Computed values

PBEsol predicts that tetragonal PdV5 in P4/mmm (+1.6% biaxial strain in the (001) plane) has a density of electronic states g(E) within roughly 0.2 eV on either side of the Fermi level of 1.125 states/eV per atom, an E(ε) − E(0) of 5.741 meV per atom and a mean biaxial stress (tension positive) of 4.571 GPa. PBEsol gives tetragonal AlPd7 in I4/mmm (+1.6% biaxial strain in the (001) plane) a density of electronic states g(E) within roughly 0.2 eV on either side of the Fermi level of 1.152 states/eV per atom and a mean biaxial stress (tension positive) of 2.231 GPa. LDA gives tetragonal Ga5IrNb in P4/mmm (at 5 GPa) a density of electronic states g(E) within roughly 0.2 eV on either side of the Fermi level of 0.454 states/eV per atom. WC gives cubic AuNi3S in Pm-3m (remark: doubtful) a density of electronic states g(E) within roughly 0.2 eV on either side of the Fermi level of 0.579 states/eV per atom. r2SCAN+rVV10 gives rhombohedral Al3Co3Pt2 in R-3m (on the lattice of Co3Pt2Ni3) a density of electronic states g(E) within roughly 0.2 eV on either side of the Fermi level of 0.358 states/eV per atom, a spin polarisation in the vicinity of the Fermi level of -20.89 % and a maximum local spin moment of 1.882 Bohr magnetons. r2SCAN predicts that monoclinic N3OSTi4 in Cm has a density of electronic states g(E) within roughly 0.2 eV on either side of the Fermi level of 0.392 states/eV per atom. PBEsol+D3(BJ) predicts that cubic Al4CaLa in F-43m has a density of electronic states g(E) within roughly 0.2 eV on either side of the Fermi level of 0.658 states/eV per atom. r2SCAN predicts that tetragonal NbPt in P4/nmm (on the lattice of NbCu) has a density of electronic states g(E) within roughly 0.2 eV on either side of the Fermi level of 0.574 states/eV per atom, a Hill shear modulus of 85.78 GPa, a polycrystalline Young's modulus (Hill) of 238.0 GPa, a second-order elastic constant C11 of 405.0 GPa, a second-order elastic constant C12 of 377.9 GPa and a second-order elastic constant C13 of 261.0 GPa. SG4 predicts that rhombohedral C3N2VZr4 in R-3m has a density of electronic states g(E) within roughly 0.2 eV on either side of the Fermi level of 0.260 states/eV per atom. WC gives tetragonal AgNi2S4V in P-42m (remark: doubtful: the average over energy may be far from the value at the Fermi level itself, and can even change the other way) a density of electronic states g(E) within roughly 0.2 eV on either side of the Fermi level of 0.766 states/eV per atom. PBEsol predicts that cubic CePt in Pm-3m has a density of electronic states g(E) within roughly 0.2 eV on either side of the Fermi level of 3.057 states/eV per atom, a Fermi velocity averaged over the Fermi surface of 1.833 10⁵ m/s, a spin polarisation in the vicinity of the Fermi level of 56.24 %, a Hill shear modulus of 13.03 GPa, a polycrystalline Young's modulus (Hill) of 37.61 GPa and a maximum local spin moment of 0.654 Bohr magnetons. r2SCAN gives Y3CoC4 in C2/m a density of electronic states g(E) within roughly 0.2 eV on either side of the Fermi level of 0.259 states/eV per atom, a Hill shear modulus of 37.34 GPa, a polycrystalline Young's modulus (Hill) of 101.6 GPa, a VRH Poisson's ratio of 0.360, an isotropic aggregate VP of 5.639 km s⁻¹ and a vt (polycrystal) of 2.637 km s⁻¹.